Calculated properties

| Compound | Space group | System | Method | Result |
|---|---|---|---|---|
| Rb3Cd2Cl7 | I4/mmm | (100) surface, 7.8 Å film | SevenNet-l3i5 (machine-learned potential) | γ_surf 0.14 J/m^2 |
| WTaO4(100) | Pmn2_1 | 6.9 Å thick film | HSE06 | DOS near E_F (about ±0.2 eV) 0.130 states/eV per atom |
| B2 RuV | Pm-3m | vanadium-site Mn, 25% Mn doping | PBEsol+DMFT | highest long-lived on-site d-electron moment in the paramagnetic (PM) phase 3.432 μB; instantaneous d-shell moment (maximum over sites) 3.636 μB |
| Ag3Te | Pm-3m | Ag-site Au, site fraction 1/24 | r2SCAN+SOC | DOS near E_F (about ±0.4 eV) 0.211 states/eV per atom |
| Cu2GeS3 | Imm2 | S-site N (next to 3 Cu and 1 Ge), site fraction 1/15 | r²SCAN | cell parameter a 3.673 angstrom; lattice constant b 11.00 angstrom; cell parameter along the c axis 5.274 angstrom; mean distance between the dopant and its 4 nearest neighbours 1.901 angstrom; volume change per atom -2.960 % |
| PtPd3 | P-6m2 | - | r²SCAN | cell parameter a 2.753 angstrom; cell parameter along the c axis 9.150 angstrom; ρ_calc 14.22 g/cm3; ⟨d_NN⟩ 2.753 angstrom; shortest interatomic distance 2.753 angstrom |
| Ca2AgCu4As3 | P-4m2 | neutral As vacancy (4-fold site), 30-atom cell | optPBE-vdW | DOS near E_F (about ±0.4 eV) 0.316 states/eV per atom |
| Ge4RuP4 | P1 | As substituting for P (site 4 of 4), 1 in 16 | HSE06 | calculated maximum bandgap in the neighbourhood of the Fermi energy 1.899 eV; calculated highest occupied to lowest unoccupied eigenvalue gap 1.899 eV |